First-principles data

PBE gives MnTm2S3Se in Cmc21, No. 36 a lattice constant a of 3.796 Å, a lattice parameter b of 12.50 Å and a c lattice constant of 12.72 Å.
PBE predicts that L12 Ir3Ta in Pm-3m, No. 221 has a density of states within about 0.2 eV of the Fermi energy of 0.366 states/eV per atom, an avg. Fermi velocity v_F of 6.015 10⁵ m/s, a G_VRH of 215.2 GPa, a Hill Young's modulus E_H of 531.4 GPa, an elastic modulus C11 of 547.4 GPa and an elastic modulus C12 of 227.0 GPa.
HSE06 gives ordered Cd0.5Hg0.5Se in P3m1, No. 156 ((0001) in-plane biaxial strain of -1%) a computed bandgap energy of 0.6 eV.
vdW-DF-cx gives SnSi2O6 in C2, No. 5 ((001) in-plane biaxial strain of -2.4%) a hole effective mass (harmonic mean over directions) of 3.106 m0, a strain energy of 3.776 meV atom⁻¹ and an average in-plane stress (tensile positive) of -1.870 GPa.
PBE gives YIn3N4 in Cmmm (-1.5% biaxial strain in the (100) plane) a d_max from N to its first coordination shell of 2.386 Å and a lattice strain perpendicular to the (100) planes of 1.054 %.
MACE-MPA-0 (machine-learned potential) predicts that CaSrSTe in R3m, No. 160 has a G_VRH of 26.12 GPa, a Hill Young's modulus E_H of 64.50 GPa, an elastic modulus C11 of 74.53 GPa, an elastic modulus C12 of 24.51 GPa, an elastic modulus C13 of 25.46 GPa and an elastic modulus C33 of 65.21 GPa.
PBEsol predicts that antifluorite Li2S in Fm-3m, No. 225 ((001) in-plane biaxial strain of +1%) has a strain energy of 0.902 meV atom⁻¹ and an average in-plane stress (tensile positive) of 0.945 GPa.
PBEsol predicts that AuY2P3 in P-6m2, No. 187 has a mass density of 6.300 g/cm3, a mean nearest-neighbour (NN) spacing of 2.696 Å, a lattice constant a of 3.877 Å, a c lattice constant of 9.470 Å and an Au-site bond length averaged over the 6 nearest neighbours of 2.583 Å.
PBEsol+D3(BJ) predicts that ordered AlSe0.75S0.25 in Pm, No. 6 (remark: doubtful) has a conduction-band effective mass of 0.45 m0.
MACE-MPA-0 (machine-learned potential) predicts that KAg3O2 in P-3m1 (remark: without LO-TO splitting) has an ω_max(Γ) of 508 cm^-1.
PBE gives Hf2SnBaO6 in Pmm2, No. 25 (remark: doubtful) a hole effective mass (harmonic mean over directions) of 2.719 m0.
PBEsol predicts that AlGa2As3 in Imm2, No. 44 (uniaxial strain ∥ [010]: +1.6%, transverse dimensions constant) has a hole effective mass (harmonic mean over directions) of 0.086 m0.
MACE-MPA-0 (machine-learned potential) predicts that FeO in Fm-3m, No. 225 (relaxed from R-3m) has an energy relative to the rock-salt phase of 0.00 meV atom⁻¹.
r2SCAN+D3(BJ) predicts that Zn2PI in P3m1 (remark: doubtful: it includes the strain energy of another functional's geometry) has a ΔE_f of -0.4 eV per atom.
PBE gives AlGaIn2S6 in P-6m2, No. 187 (1.5 GPa) a computed lowest direct bandgap of 0.384 eV.
SevenNet-l3i5 (machine-learned potential) gives Mo2TaZr2Hf in Imm2, No. 44 (remark: without LO-TO splitting) an ω_max(Γ) of 305 cm^-1.